Q: What does r2SCAN+rVV10 give for a (1 1 1)-oriented L12 MnPt3 surface (Pm-3m) (11.2 Å thick film) (remark: doubtful: it includes the strain energy of another functional's geometry)?
A: The surface energy γ is 2.14 J/m².

Task: estimate the RPBE result for Ta substituting for Zr (site 1 of 2) in HfZr3O8 (I-42m) (1 in 12) (remark: doubtful: it includes the strain energy of another functional's geometry).
Answer: energy of substitution 3.36 eV

Task: estimate the HSE06 result for a (1 1 0)-oriented B1 calcium telluride surface (11.1 Å thick film).
Answer: ionization energy 4.63 eV

Task: estimate the LDA result for Al5GaN6 (P31m).
Answer: average electron effective mass 0.33 m_e

Q: What does MACE-MPA-0 (machine-learned potential) give for the (100) surface of ZrLiSiAs (P4/nmm) (5.4 Å film)?
A: The surface energy γ is 1.51 J/m².

Q: What does PBE give for Nb2GeSe (Imm2)?
A: The lattice constant a is 3.434 Å, the lattice parameter b is 3.556 Å, the lattice parameter c is 11.70 Å, the mass per unit volume is 7.845 g/cm³, the mean distance to the closest neighbouring atom is 2.635 Å and the shortest interatomic distance is 2.631 Å.

Q: What does WC give for neutral antisite calcium on the lanthanum sublattice (Ca_{La}) in CaLaCd2 (Fm-3m) (32-atom cell, μ_i = μ_i(pure element)) (remark: doubtful: it includes the strain energy of another functional's geometry)?
A: The defect formation enthalpy ΔH_f is 0.08 eV.

Q: What does SevenNet-0 (machine-learned potential) give for the (11-20) surface of delafossite CuYO2 (R-3m) (3.5 Å film)?
A: The surface energy γ is 0.75 J/m².

Q: What does PBE give for a (1 0 0)-oriented Co2HfSi2 surface (I4/mmm) (7.5 Å thick film)?
A: The surface energy γ is 2.56 J/m².

Q: What does r2SCAN+D4 give for an atomically thin sheet of InGaSSe (R3m) (1 ML) (remark: doubtful)?
A: The ionization energy is 6.11 eV.

Q: What does MEAM (force field) give for Co5Pt (P2/m)?
A: The modulus of rigidity (Hill average) is 77.92 GPa, the Young's modulus (Voigt–Reuss–Hill average) is 208.2 GPa, the VRH Poisson's ratio is 0.336, the v_L (polycrystal) is 5.308 km/s, the transverse sound velocity v_t of the polycrystalline aggregate is 2.639 km/s and the θ_D from the mean sound velocity is 383.9 K.

Q: What does r²SCAN give for a (11-20)-oriented SrGaSiH surface (P3m1) (4.2 Å thick film)?
A: The slab thickness d between the centres of the outermost atoms is 4.336 Å.